transition-state theory on optB88-vdW//r2SCAN+rVV10 (no better than guessing on published processes) predicts that the initial uptake of (1,3-cyclohexadiene)(p-cymene)ruthenium after the inhibitor acetylacetone (enol) (100 Pa; a full layer wherever it stays) on clean Ru(0001) vs. SiOCH modelled as methylated a-SiO2 with 2.8 Si-CH3/nm² and 1.4 OH/nm² (under 10 Pa of precursor) (remark: r2SCAN+rVV10 missed its lab check on sticking probabilities; first steps on ideal surfaces, not a film's selectivity; one patch of a glass that a learned potential made; the limits are for a further step that takes 1 s or no time; the slab may have a lower form; this approach missed its lab check on selectivity; uptake on Ru(0001) is rough; uptake on SiOCH may be too low) has a lower limit of log10 of the uptake-rate ratio Ru(0001)/SiOCH at 150 °C of -9.1, a lower limit of log10 of the uptake-rate ratio Ru(0001)/SiOCH at 250 °C of -7.3, a lower limit of log10 of the uptake-rate ratio Ru(0001)/SiOCH at 350 °C of -6.0, an upper end of the range of log10(rate on Ru(0001) / rate on SiOCH) for uptake at 150 °C of -3.4, an upper end of the range of log10(rate on Ru(0001) / rate on SiOCH) for uptake at 250 °C of -0.2 and an upper end of the range of log10(rate on Ru(0001) / rate on SiOCH) for uptake at 350 °C of 2.0.